Within PBEsol (partly with r2SCAN force constants) + T-matrix and Boltzmann transport, sodium at an interstitial site (Naᵢ) in zincblende boron monophosphide (q = +1, without phonon-carrier scattering) (remark: the same calculation in r2SCAN missed its lab check on dopants that give free carriers) is found to have a lattice thermal conductivity at 300 K (1e17 defects/cm³) of 495 W/(m K), a lattice thermal conductivity at 300 K (1e18 defects/cm³) of 487 W/(m K), a lattice thermal conductivity at 300 K (1e19 defects/cm³) of 426 W/(m K), a lattice thermal conductivity at 300 K (1e20 defects/cm³) of 244 W/(m K) and a lattice thermal conductivity at 300 K (1e21 defects/cm³) of 95.3 W/(m K). Y on Si's site in beta-Si3N4 [P63/m] (charge -1, no free-carrier scattering, averaged over directions) was studied in PBEsol (partly with r2SCAN force constants) + T-matrix and Boltzmann transport (remark: the same calculation in r2SCAN missed its lab check on dopants that give free carriers; the defect's scattering is probably a little low; this method makes the pure crystal's conductivity far too high), where its lattice thermal conductivity at 300 K (1e17 defects/cm³) equals 162 W/(m K), its lattice thermal conductivity at 300 K (1e18 defects/cm³) equals 153 W/(m K), its lattice thermal conductivity at 300 K (1e19 defects/cm³) equals 112 W/(m K) and its lattice thermal conductivity at 300 K (1e20 defects/cm³) equals 47.5 W/(m K). Cadmium on the carbon site (Cd_C) in β-carborundum (defect charge +1, spin moment 3 μB, concentration 1·10²⁰ cm⁻³, neglecting scattering by free electrons and holes) was studied in HSE06 (partly with r2SCAN force constants) + T-matrix and Boltzmann transport (remark: the same calculation in r2SCAN missed its lab check on dopants that give free carriers; the defect's scattering is probably a little low; leaves out scattering by the defect's spin or reorientation; may not be converged in the phonon mesh; from a small supercell, whose images affect the defect strongly), where its lattice thermal conductivity at 300 K (with only the defect's force-constant change) equals 245 W/(m K). Lanthanum on the aluminum site (La_Al) in wurtzite aluminium nitride [P6₃mc, No. 186] (charge state 0, defect concentration 1×10²⁰ cm⁻³, orientational average) was studied in r2SCAN + T-matrix and Boltzmann transport (remark: this method missed its lab check), where its lattice thermal conductivity at 300 K (with only the defect's mass change) equals 133 W/(m K) and its lattice thermal conductivity at 300 K (with only the defect's force-constant change) equals 142 W/(m K). Cu on Al's site in AlSb [F-43m] (charge -2, no free-carrier scattering, 1e20 defects/cm³) was studied in r2SCAN + T-matrix and Boltzmann transport (remark: this method missed its lab check on dopants that give free carriers; the defect's scattering is probably a little low), where its lattice thermal conductivity at 300 K (free paths limited by boundaries to 20 nm) equals 4.83 W/(m K), its lattice thermal conductivity at 300 K (free paths limited by boundaries to 100 nm) equals 11.2 W/(m K) and its lattice thermal conductivity at 300 K (free paths limited by boundaries to 1000 nm) equals 23.1 W/(m K). Within r2SCAN + T-matrix and Boltzmann transport, fluorine at an interstitial site (Fᵢ) in cubic diamond (carbon) (neutral charge state, 1 unpaired electron, defect concentration 1 × 10²⁰ cm⁻³) (remark: this method missed its lab check; leaves out scattering by the defect's spin or reorientation; rough, as an atom is too loosely held to be harmonic) is found to have a lattice thermal conductivity at 300 K (free paths limited by boundaries to 20 nm) of 67.1 W/(m K), a lattice thermal conductivity at 300 K (free paths limited by boundaries to 100 nm) of 210 W/(m K) and a lattice thermal conductivity at 300 K (free paths limited by boundaries to 1000 nm) of 524 W/(m K). Within r2SCAN + T-matrix and Boltzmann transport, erbium on the zinc site (Er_Zn) in wurtzite zinc monoxide [P6₃mc, No. 186] (charge state +1, free-carrier scattering neglected, defect concentration 1 × 10²⁰ cm⁻³, directionally averaged) (remark: this method missed its lab check on dopants that give free carriers; the defect's scattering is probably a little low) is found to have a lattice thermal conductivity at 300 K (with only the defect's force-constant change) of 33.5 W/(m K). Within r2SCAN + T-matrix and Boltzmann transport, indium on the boron site (In_B) in c-boron nitride (charge-neutral) (remark: this method missed its lab check) is found to have a lattice thermal conductivity at 300 K (1e17 defects/cm³) of 808 W/(m K), a lattice thermal conductivity at 300 K (1e18 defects/cm³) of 774 W/(m K), a lattice thermal conductivity at 300 K (1e19 defects/cm³) of 633 W/(m K), a lattice thermal conductivity at 300 K (1e20 defects/cm³) of 297 W/(m K) and a lattice thermal conductivity at 300 K (1e21 defects/cm³) of 75.7 W/(m K).